DFT results

| Formula | Space group | Functional | Energy of formation [eV per atom] |
|---|---|---|---|
| Rh₇In₃ | C2/m | DFT-r2SCAN | -0.22 |